Computed values

PdNiGe2 (P21/m), (010) surface, 7.0 Å film
functional: PBEsol
density of electronic states g(E) within roughly 0.2 eV on either side of the Fermi level: 0.448 states/eV per atom

Ru5Nb3Ti2, film, in (100) orientation,, about 13 Å thick ({211} on the underlying cubic axes), with Co for the outermost Ru
functional: r2SCAN
density of electronic states g(E) within roughly 0.2 eV on either side of the Fermi level: 0.599 states/eV per atom

AuMoZr2 (P4/mmm)
functional: r2SCAN
density of electronic states g(E) within roughly 0.2 eV on either side of the Fermi level: 0.751 states/eV per atom
average vF: 4.120 10⁵ m/s

Mg4ScSe5 (I4/mmm), (100) surface, 5.8 Å film
functional: HSE06
remark: doubtful
density of electronic states g(E) within roughly 0.2 eV on either side of the Fermi level: 0.253 states/eV per atom